compound	system	theory	remark	electron Schottky barrier height with polarization pointing away from the interface [eV]	Φ_n (P pointing toward the interface) [eV]	Φ_p (P pointing away from the interface) [eV]	Φ_p (P pointing toward the interface) [eV]
orthorhombic (Pca2_1) Hf₀.₅Zr₀.₅O₂(111) ferroelectric capacitor with Ru(0001) electrodes at zero bias	6 cation planes thick, ordered alloy, at +2% biaxial strain, hcp Ru strained to fit the film, abrupt single-domain model, polarization counted from cubic fluorite	HSE06 band edges on the r2SCAN+rVV10 line-up	this method missed its lab check	2.27	2.45	3.40	3.21
(0001)-oriented wurtzite AlN between short-circuited titanium-terminated TiN(111) electrodes	film: 10 cation layers, single domain, electrodes: cubic (B1) TiN strained to film, interfaces: abrupt	r2SCAN+rVV10	the same calculation in HSE06 missed its lab check; sensitive to spin	2.11	2.52	2.83	2.42
wurtzite Al₀.₆₇Sc₀.₃₃N(0001) thin-film capacitor with its top and bottom Mo(110) electrodes shorted together	film thickness: 6 cation planes, alloy order: zigzag minority-cation chains, electrodes: bcc Mo strained to the film, interfaces: abrupt, single domain	HSE06 band edges on the r2SCAN+rVV10 line-up	this method missed its lab check; the film is so thin that its interfaces distort its middle	1.25	1.76	2.93	2.43
NbN(001)/Pca2_1-Hf₀.₅Zr₀.₅O₂(001)/NbN(001) capacitor under short-circuit boundary conditions	t_FE = 8 cation layers, ordered cations, B1-NbN strained to the FE lattice, abrupt monodomain model, P vs. cubic fluorite	LDA on r2SCAN+rVV10 geometries	the same calculation in HSE06 missed its lab check; the electrode is strained by up to 6.6%; the film became distorted at an interface	1.79	1.06	2.19	2.92
tetragonal BaTiO₃(001) thin film (space group P4mm) with platinum (001) top and bottom electrodes shorted together	abrupt interfaces, fcc Pt metal strained to match a single-domain, BaO-terminated film of 17 cation planes, biaxial film strain -1%	PBEsol on r2SCAN+rVV10 geometries	the same calculation in HSE06 missed its lab check	0.37	0.79	1.49	1.07
orthorhombic (Pca2_1) HfO₂(001) ferroelectric capacitor with Nb(110) electrodes at zero bias	8-cation-layer film, bcc-Nb strained to the film lattice, abrupt monodomain model, polarization referenced to the cubic fluorite phase	r2SCAN+rVV10	the same calculation in HSE06 missed its lab check	1.55	1.78	3.45	3.21
short-circuited WN(0001)/Hf₀.₅Zr₀.₅O₂(001)/WN(0001) capacitor with a polar Pca2_1 film and N-terminated electrodes	t_FE = 8 cation layers, ordered alloy, WN (NiAs type) strained to match the FE, single domain, abrupt electrode/FE interfaces, P = 0 for cubic fluorite	PBEsol on r2SCAN+rVV10 geometries	the same calculation in HSE06 missed its lab check; the electrode is strained by up to 7.2%; the relaxation didn't fully converge; an electrode reconstructed	1.13	2.48	2.95	1.60
orthorhombic (Pca2_1) Hf₀.₅Zr₀.₅O₂(001) ferroelectric capacitor with Mo(110) electrodes at zero bias	8 cation planes thick, ordered alloy, bcc Mo strained to fit the film, abrupt single-domain model, polarization counted from cubic fluorite, with 1/2 O removed and 1/2 F added for each outermost cation at its top interface, polarized away from the top interface	PBEsol on r2SCAN+rVV10 geometries	the same calculation in HSE06 missed its lab check	1.31	1.20	2.73	2.84
orthorhombic (Pca2_1) Hf₀.₅Zr₀.₅O₂(001) ferroelectric capacitor with W(110) electrodes at zero bias	8 cation planes thick, ordered alloy, bcc W strained to fit the film, abrupt single-domain model, polarization counted from cubic fluorite, with Ti in place of all the outermost cations at its top interface, polarized toward the top interface	HSE06 band edges on the r2SCAN+rVV10 line-up	this method missed its lab check	2.11	2.40	3.68	3.38
a shorted capacitor of tetragonal (P4mm) BaTiO3 (001) between RuO2-ended SrRuO3(001) electrodes	17 cation planes thick, ending in BaO, cubic perovskite SrRuO3 strained to fit the film, abrupt single-domain model, with Pb in place of all the outermost cations at its top interface, polarized away from the top interface	LDA on r2SCAN+rVV10 geometries	the same calculation in HSE06 missed its lab check; a band edge is near the Fermi level in r2SCAN+rVV10, so carriers may spill into the film	0.62	0.00	1.14	1.76
KNbO₃(001) thin-film capacitor (polar tetragonal P4mm phase) with Ru-terminated RuAl(001) electrodes at zero bias (short circuit)	17-cation-layer film, NbO₂ termination, CsCl-structured RuAl strained to the film lattice, abrupt monodomain model	PBEsol on r2SCAN+rVV10 geometries	the same calculation in HSE06 missed its lab check; the electrode is strained by up to 5.8%; sensitive to the k-mesh; carriers spilled into the film in r2SCAN+rVV10, so barriers and fields reflect a pinned band edge, not the interface	0.33	-0.42	1.21	1.96
(0001)-oriented wurtzite AlN between short-circuited nickel-terminated NiSi₂(001) electrodes	film thickness 8 cation planes, fluorite NiSi₂ electrodes strained to the film, sharp interfaces, single domain	HSE06 band edges on the r2SCAN+rVV10 line-up	this method missed its lab check; an electrode reconstructed	3.01	2.28	2.63	3.36
FE HfO₂(111) (Pca2_1) between N-terminated VN(111) plates with no voltage across them	single-domain slab with 6 cation planes, rock-salt-structured VN strained to match it, abrupt contacts, P = 0 for cubic fluorite	HSE06 band edges on the r2SCAN+rVV10 line-up	this method missed its lab check; the electrode is strained by up to 7.3%; an electrode reconstructed; sensitive to the k-mesh; sensitive to spin	2.05	2.25	4.08	3.88
w-AlN(0001) parallel-plate capacitor (VN(110) plates, shorted, V = 0)	film: 8 cation layers, single domain, electrodes: cubic (B1) VN strained to film, interfaces: abrupt	HSE06 band edges on the r2SCAN+rVV10 line-up	this method missed its lab check; the electrode is strained by up to 7.3%; an electrode reconstructed	3.12	2.61	2.53	3.05
tetragonal PbTiO₃(001) thin film (space group P4mm) with platinum (001) top and bottom electrodes shorted together	9 cation planes thick, ending in PbO, fcc Pt strained to fit the film, abrupt single-domain model	r2SCAN+rVV10	the same calculation in HSE06 missed its lab check; the film is so thin that its interfaces distort its middle	1.25	0.99	0.77	1.03
wurtzite AlN(0001) thin-film capacitor with its top and bottom Cu(001) electrodes shorted together	thickness = 8 cation planes, misfit strain applied to the fcc Cu electrodes, abrupt interfaces and a single domain assumed	PBEsol on r2SCAN+rVV10 geometries	the same calculation in HSE06 missed its lab check; the electrode is strained by up to 6.4%	2.97	2.16	1.22	2.04